DFT results

formula; space group; case; theory; remark; static dielectric constant κ; measured
zinc-blende CdS; F-43m; -; DFT (PBE); doubtful; 10.3; CdS (P63mc): static permittivity 9.53 (single crystal, SAW substrate)
ordered Cd0.5Zn0.5Te; P-4m2; -; DFT (PBE); doubtful; 12.7; -
ordered Ga0.5Al0.5P; P3m1; ε_[11-20] = -3%, uniaxial; PBE+D3(BJ); -; 11.2; -
ordered Hf0.5Zr0.5O2; P-4m2; ε_[110] = +0.8%, uniaxial; DFT (PBEsol); -; 62.4; Hf0.5Zr0.5O2 (alloy, mixed orthorhombic/tetragonal): static permittivity 36 (298 K, 10 nm ALD film, oxygen-rich (10 s ozone dose), 1 kHz, zero bias, small-signal capacitance)
Mg3Zn2CdSe6; P31m; -; DFT (PBEsol); -; 8.9; -
ordered Mg0.5Zn0.5O; P3m1; -; r2SCAN meta-GGA; -; 7.2; -
ordered Hf0.25Ti0.25Zr0.5O2; I-42m; under biaxial strain of +0.75% in the (001) plane; DFT (PBEsol); -; 40.8; -
NaLi2Bi3S6; C2/m; under biaxial strain of -1.5% in the (010) plane; DFT (PBE); -; 152.2; -
3C-SiC; -; ε_[110] = +1.5%, uniaxial; DFT (PBE); -; 10.4; unstrained SiC (3C, F-43m): static permittivity 9.7 (300 K)
InGaAlP3; P3m1; -; DFT (PBEsol); doubtful; 12.5; -
Sc2GaN3; P-3m1; under biaxial strain of +1% in the (0001) plane, other dimensions fixed; DFT (PBEsol); -; 50.3; -
Y2ScInN4; Cm; +1% biaxial strain in the (001) plane; DFT (PBEsol); doubtful; 63.8; -
rock-salt ZnO; Fm-3m; +3% biaxial strain in the (001) plane; DFT (PBE); -; 104.7; unstrained ZnO (P63mc): static permittivity 9.26
ordered Na0.5Li0.5NbO3; R3; at 3 GPa; DFT (PBEsol); -; 40.5; -
chlorargyrite (AgCl); -; under biaxial strain of -1.5% in the (110) plane; DFT (PBE); -; 15.0; unstrained AgCl (rock salt (B1), Fm-3m): static permittivity 12.3 (at 1 MHz)
HfGeO4; P-421m; -; DFT (PBEsol); -; 24.2; -
LiBS2; P3m1; -; DFT-LDA; -; 11.7; -
SrHgPBr; Pmm2; ε_[010] = +2%, uniaxial; PBE+D3(BJ); doubtful; 13.0; -
ordered Mg0.75Zn0.25O; Cmmm; under biaxial strain of +1.2% in the (001) plane; DFT (PBE); -; 15.9; -
InGa2P3; I-4m2; ε_[100] = -2.4%, uniaxial; r2SCAN meta-GGA; -; 11.8; -
hexagonal La2O3; P-3m1; under biaxial strain of +1% in the (0001) plane; DFT (PBE); -; 32.7; unstrained La2O3 (P-3m1): static permittivity 30 (approximate value)
wurtzite AlSb; -; under biaxial strain of +1% in the (11-20) plane; DFT (PBEsol); doubtful; 13.2; unstrained AlSb (zincblende, F-43m): static permittivity 11
YOBiS2; P4/nmm; -; PBE+D3(BJ); doubtful; 67.5; -
GaNO4; I-4; -; DFT (PBEsol); -; 6.7; -